Calculated properties

In2S3 in R-3c, (0001) surface, 11.9 Å film
functional: r2SCAN+rVV10
remark: doubtful: it includes the strain energy of another functional's geometry
surface energy σ: 0.33 J/m2

rhombohedral CoNiSi₄ in R3̄m, Mn dopant on a Ni site (Mn_Ni), substituted fraction x = 1/4
functional: PBEsol
density of states within about 0.4 eV of the Fermi energy: 0.339 states/eV per atom

trigonal ordered Hg₀.₅Zn₀.₅S₀.₅Se₀.₅ in P3m1, (112̄0) surface plane, 6.1 Å thick film
functional: r2SCAN
mean distance to the closest neighbouring atom: 2.362 Å
geometric slab thickness excluding atomic radii: 4.422 Å
minimum distance between any two atoms: 2.248 Å

FeS in P4/nmm
functional: SevenNet-l3i5 (machine-learned potential)
remark: doubtful: it includes the strain energy of another functional's geometry
formation energy per atom: -0.54 eV per atom
experimental value: FeS (pyrrhotite-α): formation enthalpy = -100 kJ/mol, or -0.5182 eV/atom (298 K)